{"formula": "Ni2FeTi3", "sg": "Cmmm, no. 65", "xc": "r²SCAN", "largest local spin moment inside an integration sphere [Bohr magnetons]": 1.71}